Simulation summary

r2SCAN meta-GGA run on amorphous In-Ga-Zn oxide (In:Ga:Zn = 3:2:1), In atom (neighbours O at 2.14, 2.16, 2.16, 2.18 and 2.24 Å; nearest metal Ga at 3.12 Å; 2.05 Å from the defect) at an O vacancy (charge +2; the missing O was bonded to 2 In and 1 Ga; nearest metals In at 2.0 Å, In at 2.4 Å, Ga at 2.6 Å, Ga at 3.0 Å and Ga at 3.4 Å) (remark: such values missed their lab check, which had only other elements; a learned potential made the glass) finished: QCC C_Q for In-115 = 191 MHz, asymmetry ηQ of the quadrupole coupling tensor = 0.43
r2SCAN meta-GGA run on amorphous InGaZnO_x (In/Ga/Zn molar ratio 2/2/1), In atom (bonded to 6 O; to 5 O without the defect; 2.70 Å from the defect) at interstitial H (charge +1; as a hydroxyl; nearest metals Ga at 2.4 Å, Zn at 2.6 Å, In at 2.7 Å, Ga at 2.8 Å and In at 2.9 Å) (remark: such values missed their lab check, which had only other elements; a learned potential made the glass) finished: QCC C_Q for In-115 = -363 MHz, asymmetry ηQ of the quadrupole coupling tensor = 0.26
LAK on r2SCAN geometries run on a-InGaZnO₄ (cooling rate 270 K/ps), In atom (bonded to 6 O; 3.42 Å from the defect) at interstitial H (charge -1; as H on metal; nearest metals Zn at 1.7 Å, In at 1.8 Å, Zn at 2.9 Å, Ga at 3.2 Å and In at 3.4 Å) (remark: such values missed their lab check, which had only other elements; a learned potential made the glass; usually not the lowest form at this charge; includes a lasting rearrangement of the glass) finished: QCC C_Q for In-115 = -181 MHz
LAK on r2SCAN geometries run on glassy In₂O₃, In atom (neighbours O at 2.07, 2.19, 2.25, 2.26 and 2.59 Å; H at 1.84 Å; nearest metal In at 3.23 Å; 1.84 Å from the defect) at an O vacancy holding two H (charge 0; as two H on metals; the missing O was bonded to 4 In; nearest metals In at 2.0 Å, In at 2.1 Å, In at 2.9 Å, In at 3.2 Å and In at 3.6 Å) (remark: such values missed their lab check, which had only other elements; a learned potential made the glass; the structure isn't a minimum in HSE06) finished: QCC C_Q for In-115 = 330 MHz, asymmetry ηQ of the quadrupole coupling tensor = 0.34
HSE06 on r2SCAN geometries run on amorphous InGaZnO_x (In/Ga/Zn molar ratio 5/1/3), In atom (bonded to 6 O at 2.15 to 2.28 Å), undefected host, quenched structure no. 3 (remark: such values missed their lab check, which had only other elements; a learned potential made the glass; the sign means little, as η is near 1) finished: QCC C_Q for In-115 = -63 MHz
LAK on r2SCAN geometries run on amorphous InGaZnO_x (In/Ga/Zn molar ratio 5/1/6), In atom (bonded to 5 O; 2.16 Å from the defect) at an O vacancy holding one H (charge -1; as H on metal; the missing O was bonded to 3 In; nearest metals In at 1.9 Å, In at 2.2 Å, In at 2.4 Å, In at 2.5 Å and Ga at 3.6 Å) (remark: such values missed their lab check, which had only other elements; a learned potential made the glass; it may ionize in a larger cell; metals trap two of the electrons, and in HSE06 such forms are almost never as stable as charge +1; includes a lasting rearrangement of the glass) finished: QCC C_Q for In-115 = -202 MHz
LAK on r2SCAN geometries run on amorphous InGaZnO_x (In/Ga/Zn molar ratio 10/1/1), In atom (bonded to 6 O at 2.17 to 2.25 Å), undefected host, quenched structure no. 4 (remark: such values missed their lab check, which had only other elements; a learned potential made the glass) finished: QCC C_Q for In-115 = 152 MHz
r2SCAN meta-GGA run on amorphous In-Ga-Zn oxide (In:Ga:Zn = 1:1:2), In atom (bonded to 5 O; 3.78 Å from the defect) at an O vacancy (charge +2; the missing O was bonded to 1 In, 1 Ga and 2 Zn; nearest metals Zn at 2.4 Å, In at 2.5 Å, Zn at 2.7 Å, Zn at 2.9 Å and Ga at 3.0 Å) (remark: such values missed their lab check, which had only other elements; a learned potential made the glass; includes a lasting rearrangement of the glass; the sign means little, as η is near 1) finished: QCC C_Q for In-115 = 340 MHz, asymmetry ηQ of the quadrupole coupling tensor = 0.98
HSE06 on r2SCAN geometries run on amorphous In-Ga-O with In:Ga = 1:1, In atom (bonded to 5 O; 2.99 Å from the defect) at interstitial H (charge +1; as a hydroxyl; nearest metals Ga at 2.5 Å, Ga at 2.6 Å, In at 2.7 Å, In at 3.0 Å and In at 3.0 Å) (remark: such values missed their lab check, which had only other elements; a learned potential made the glass) finished: QCC C_Q for In-115 = -119 MHz
HSE06 on r2SCAN geometries run on amorphous InGaZnO_x (In/Ga/Zn molar ratio 2/1/2), In atom (bonded to 5 O; 3.79 Å from the defect) at interstitial H (charge -1; as a hydroxyl; nearest metals In at 2.6 Å, In at 2.6 Å, Zn at 2.7 Å, Zn at 2.8 Å and Zn at 3.0 Å) (remark: such values missed their lab check, which had only other elements; a learned potential made the glass; it may ionize in a larger cell; metals trap two of the electrons, and in HSE06 such forms are almost never as stable as charge +1; includes a lasting rearrangement of the glass; the sign means little, as η is near 1) finished: QCC C_Q for In-115 = -219 MHz
LAK on r2SCAN geometries run on amorphous In-Ga-O with In:Ga = 3:1, In atom (bonded to 6 O; to 5 O without the defect; 3.34 Å from the defect) at interstitial H (charge -1; as H on metal; nearest metals Ga at 1.5 Å, In at 2.3 Å, In at 2.5 Å, In at 3.3 Å and Ga at 3.4 Å) (remark: such values missed their lab check, which had only other elements; a learned potential made the glass; usually not the lowest form at this charge; includes a lasting rearrangement of the glass) finished: QCC C_Q for In-115 = -226 MHz
LAK on r2SCAN geometries run on amorphous InGaZnO_x (In/Ga/Zn molar ratio 1/3/2), In atom (bonded to 5 O; 4.00 Å from the defect) at an O vacancy (charge +2; the missing O was bonded to 3 Ga; nearest metals Ga at 1.9 Å, Ga at 1.9 Å, Ga at 2.4 Å, Zn at 2.7 Å and Zn at 3.1 Å) (remark: such values missed their lab check, which had only other elements; a learned potential made the glass; the sign means little, as η is near 1) finished: QCC C_Q for In-115 = -148 MHz
LAK on r2SCAN geometries run on amorphous InGaZnO_x (In/Ga/Zn molar ratio 3/1/2), In atom (bonded to 5 O; 2.65 Å from the defect) at interstitial H (charge +1; as a hydroxyl; nearest metals In at 2.6 Å, In at 2.7 Å, Ga at 2.9 Å, In at 3.0 Å and Ga at 3.1 Å) (remark: such values missed their lab check, which had only other elements; a learned potential made the glass) finished: QCC C_Q for In-115 = -318 MHz
r2SCAN with semicore states run on amorphous In-Zn-O with In:Zn = 1:1, In atom (bonded to 5 O at 2.06 to 2.24 Å), undefected host, quenched structure no. 2 (remark: such values missed their lab check, which had only other elements; a learned potential made the glass) finished: QCC C_Q for In-115 = 329 MHz
LAK on r2SCAN geometries run on amorphous In-Zn oxide (In:Zn = 5:1), In atom (bonded to 5 O at 2.04 to 2.18 Å), defect-free, quenched sample 1 (remark: such values missed their lab check, which had only other elements; a learned potential made the glass) finished: QCC C_Q for In-115 = -231 MHz
r2SCAN meta-GGA run on amorphous InGaZnO_x (In/Ga/Zn molar ratio 2/1/1), In atom (bonded to 5 O; 2.84 Å from the defect) at interstitial H (charge +1; as a hydroxyl; nearest metals Zn at 2.4 Å, In at 2.6 Å, Zn at 2.6 Å, Ga at 2.7 Å and In at 2.8 Å) (remark: such values missed their lab check, which had only other elements; a learned potential made the glass; includes a lasting rearrangement of the glass) finished: QCC C_Q for In-115 = -102 MHz, asymmetry ηQ of the quadrupole coupling tensor = 0.63
HSE06 on r2SCAN geometries run on amorphous InGaZnO_x (In/Ga/Zn molar ratio 4/1/1), In atom (bonded to 6 O; 3.93 Å from the defect) at an O vacancy (charge +2; the missing O was bonded to 3 In and 1 Zn; nearest metals In at 2.4 Å, In at 2.4 Å, In at 2.5 Å, Zn at 2.5 Å and Zn at 3.2 Å) (remark: such values missed their lab check, which had only other elements; a learned potential made the glass) finished: QCC C_Q for In-115 = 190 MHz